First-principles data

Nb2Ir3Ru3 (P-6m2), m/n superlattice, m = 1, n = 1
functional: r2SCAN
density: 15.09 g/cm³
mean distance to the nearest neighbour: 2.727 Å
lattice constant a: 5.525 Å
lattice constant c: 4.437 Å
mean distance from Ru to its 12 nearest neighbours: 2.745 Å
mean distance from Ir to its 12 nearest neighbours: 2.746 Å

Cs2BiSbTe4 (Pm), 1 + 1 superlattice
functional: HSE06
density: 5.713 g/cm³
mean distance to the nearest neighbour: 3.279 Å
lattice constant a: 7.889 Å
lattice constant b: 4.555 Å
lattice constant c: 9.330 Å
β of the conventional cell: 106.4 °

TlInSb4 (P6/mmm), m/n superlattice, m = 2, n = 2
functional: r2SCAN
density: 7.830 g/cm³

Hf4AgHgN2 (P-3m1), 2 + 2 superlattice
functional: r2SCAN
density: 13.36 g/cm³
mean distance to the nearest neighbour: 2.429 Å
lattice constant a: 3.244 Å
lattice constant c: 28.66 Å
mean distance from Hg to its 12 nearest neighbours: 3.136 Å
mean distance from Ag to its 12 nearest neighbours: 3.119 Å

ordered TlKSe0.5S0.5 (P2_1/c), m/n superlattice, m = 2, n = 2
functional: r2SCAN
density: 5.198 g/cm³
mean distance to the nearest neighbour: 3.009 Å
lattice constant a: 9.853 Å
lattice constant b: 10.47 Å
lattice constant c: 7.405 Å
β of the conventional cell: 90.02 °

RuPS (P2_1/c)
functional: HSE06
density: 6.196 g/cm³
mean distance to the nearest neighbour: 2.229 Å
lattice constant a: 5.688 Å
lattice constant b: 5.738 Å
lattice constant c: 5.760 Å
β of the conventional cell: 110.6 °
measured: density = 6.04 g/cm³ (arsenopyrite type, 298 K, X-ray density)

LaSc3As2P2 (Cmmm), 1 + 1 superlattice
functional: r2SCAN
density: 4.585 g/cm³
mean distance to the nearest neighbour: 2.746 Å
lattice constant a: 7.904 Å
lattice constant b: 11.25 Å
lattice constant c: 3.955 Å
mean distance from As to its 6 nearest neighbours: 2.803 Å

PtMn4 (I4/m)
functional: r2SCAN
remark: not the ground state; doubtful: two programs disagree under PBEsol
density: 12.00 g/cm³

Cs3Rb3TeSe5 (P31m), m/n superlattice, m = 1, n = 1
functional: r2SCAN
density: 3.704 g/cm³
mean distance to the nearest neighbour: 3.047 Å
lattice constant a: 9.870 Å
lattice constant c: 6.258 Å
mean distance from Rb to its 6 nearest neighbours: 3.725 Å
mean distance from Cs to its 6 nearest neighbours: 3.598 Å

Fe2CuCo2NiCdGa (Pmm2), m/n superlattice, m = 3, n = 3
functional: PBEsol
density: 9.158 g/cm³
mean distance to the nearest neighbour: 2.497 Å
lattice constant a: 3.796 Å
lattice constant b: 3.799 Å
lattice constant c: 20.14 Å
mean distance from Ga to its 12 nearest neighbours: 2.544 Å

GeSSe (C2/m)
functional: r2SCAN+D3(BJ)
density: 3.695 g/cm³
mean distance to the nearest neighbour: 2.276 Å
lattice constant a: 10.76 Å
lattice constant b: 5.994 Å
lattice constant c: 6.138 Å
β of the conventional cell: 123.5 °
measured: GeSSe (α): density = 4 g/cm³

ordered SnSe0.5S0.5 (P-1), m/n superlattice, m = 2, n = 2
functional: r2SCAN+rVV10
density: 5.640 g/cm³
mean distance to the nearest neighbour: 2.678 Å
lattice constant a: 4.362 Å
lattice constant b: 6.071 Å
lattice constant c: 8.172 Å
mean distance from S to its 5 nearest neighbours: 2.914 Å

Mo2Ni3Pt3 (R-3m), 2 + 2 superlattice
functional: PBEsol
density: 14.74 g/cm³
mean distance to the nearest neighbour: 2.526 Å
lattice constant a: 5.424 Å
lattice constant c: 25.29 Å
mean distance from Pt to its 12 nearest neighbours: 2.724 Å
mean distance from Ni to its 12 nearest neighbours: 2.619 Å

Ni2Pd2Si (Cmmm), m/n superlattice, m = 3, n = 3
functional: r2SCAN
density: 8.902 g/cm³
mean distance to the nearest neighbour: 2.326 Å
lattice constant a: 3.776 Å
lattice constant b: 9.744 Å
lattice constant c: 10.90 Å
mean distance from Pd to its 2 nearest neighbours: 2.402 Å

ordered LiTa0.5Nb0.5FeSn (P-4m2), m/n superlattice, m = 1, n = 1
functional: r2SCAN
density: 9.251 g/cm³
mean distance to the nearest neighbour: 2.644 Å
lattice constant a: 4.324 Å
lattice constant c: 6.115 Å
mean distance from Nb to its 8 nearest neighbours: 2.649 Å
mean distance from Ta to its 8 nearest neighbours: 2.647 Å

Zn2HfSnO6 (R3), m/n superlattice, m = 1, n = 1
functional: HSE06
density: 7.636 g/cm³
mean distance to the nearest neighbour: 2.008 Å
lattice constant a: 5.273 Å
mean distance from Sn to its 6 nearest neighbours: 2.065 Å
mean distance from Hf to its 6 nearest neighbours: 2.079 Å

InSn (P-6m2), m/n superlattice, m = 3, n = 3
functional: r2SCAN
density: 7.222 g/cm³
mean distance from In to its 12 nearest neighbours: 3.371 Å
mean distance from Sn to its 12 nearest neighbours: 3.355 Å

Nb2V2Pt (P2/m), m/n superlattice, m = 1, n = 1
functional: r2SCAN
density: 10.34 g/cm³
mean distance to the nearest neighbour: 2.647 Å
lattice constant a: 5.229 Å
lattice constant b: 4.400 Å
lattice constant c: 6.880 Å
β of the conventional cell: 101.5 °

ordered Zr0.5Ti0.5Cl2Br2 (P-1), m/n superlattice, m = 2, n = 2
functional: HSE06+D3
density: 3.237 g/cm³
mean distance to the nearest neighbour: 2.407 Å
lattice constant a: 6.424 Å
lattice constant c: 12.25 Å
mean distance from Zr to its 6 nearest neighbours: 2.539 Å
mean distance from Ti to its 6 nearest neighbours: 2.419 Å

Ta4WRu3 (P4/mmm)
functional: r2SCAN
density: 15.73 g/cm³
mean distance to the nearest neighbour: 2.734 Å
lattice constant a: 3.188 Å
lattice constant c: 12.58 Å
mean distance from Ta to its 8 nearest neighbours: 2.749 Å

LaNi (P6_3/mmc)
functional: PBEsol
density: 7.420 g/cm³
mean distance to the nearest neighbour: 2.686 Å
lattice constant a: 4.547 Å
lattice constant c: 4.940 Å
mean distance from Ni to its 2 nearest neighbours: 2.470 Å

YNi2Si2 (P4/nmm)
functional: r2SCAN
density: 5.946 g/cm³
mean distance to the nearest neighbour: 2.448 Å
lattice constant a: 3.931 Å
lattice constant c: 9.485 Å
mean distance from Si to its 4 nearest neighbours: 2.307 Å

ordered Zr0.5Ti0.5NiPd (Cmm2), m/n superlattice, m = 2, n = 2
functional: r2SCAN
density: 8.736 g/cm³
mean distance to the nearest neighbour: 2.592 Å
lattice constant a: 4.658 Å
lattice constant b: 8.364 Å
lattice constant c: 9.159 Å
mean distance from Ni to its 10 nearest neighbours: 2.690 Å

indium vanadate (I4_1/a)
functional: r2SCAN
density: 5.780 g/cm³
mean distance to the nearest neighbour: 1.816 Å
lattice constant a: 4.910 Å
lattice constant c: 10.95 Å
mean distance from In to its 8 nearest neighbours: 2.285 Å
measured: InVO4 (phase not stated): density = 4.61 g/cm³ (crystalline phase)

Cr3Fe3N2 (P312), m/n superlattice, m = 2, n = 2
functional: PBEsol
density: 7.479 g/cm³
mean distance to the nearest neighbour: 1.886 Å
lattice constant a: 4.599 Å
lattice constant c: 8.521 Å
mean distance from Cr to its 2 nearest neighbours: 1.896 Å
mean distance from Fe to its 2 nearest neighbours: 1.879 Å

La2Y2Mg2AlGa (P4mm), 1 + 1 superlattice
functional: r2SCAN
density: 4.578 g/cm³
mean distance to the nearest neighbour: 3.194 Å
lattice constant a: 5.314 Å
lattice constant c: 7.718 Å
mean distance from Al to its 13 nearest neighbours: 3.400 Å
mean distance from Ga to its 13 nearest neighbours: 3.400 Å

Zr3GaC (Cmcm)
functional: r2SCAN
density: 6.620 g/cm³
mean distance to the nearest neighbour: 2.418 Å
lattice constant a: 3.424 Å
lattice constant b: 11.54 Å
lattice constant c: 9.028 Å
mean distance from C to its 6 nearest neighbours: 2.312 Å

Rh8CuNi (P4/nmm), m/n superlattice, m = 2, n = 2
functional: r2SCAN
density: 11.82 g/cm³
mean distance to the nearest neighbour: 2.624 Å
lattice constant a: 2.688 Å
lattice constant c: 36.77 Å
mean distance from Ni to its 12 nearest neighbours: 2.601 Å
mean distance from Cu to its 12 nearest neighbours: 2.645 Å

In2AsP (Cm)
functional: r2SCAN
density: 5.144 g/cm³
mean distance to the nearest neighbour: 2.582 Å
lattice constant a: 15.73 Å
lattice constant b: 4.240 Å
lattice constant c: 7.340 Å
β of the conventional cell: 117.8 °

Zr2TiSnS2Se6 (Cm), 1 + 1 superlattice
functional: r2SCAN+D3(BJ)
density: 5.036 g/cm³
mean distance to the nearest neighbour: 2.577 Å
lattice constant a: 13.82 Å
lattice constant b: 3.703 Å
lattice constant c: 12.87 Å
β of the conventional cell: 117.4 °

ScCo2Al2 (I4/mmm)
functional: r2SCAN
density: 4.783 g/cm³
mean distance to the nearest neighbour: 2.433 Å
lattice constant a: 4.011 Å
lattice constant c: 9.354 Å
mean distance from Al to its 5 nearest neighbours: 2.326 Å

CaCoSn (P4/nmm)
functional: PBEsol
density: 5.592 g/cm³
mean distance to the nearest neighbour: 2.706 Å
lattice constant a: 4.369 Å
lattice constant c: 6.775 Å
mean distance from Sn to its 4 nearest neighbours: 2.548 Å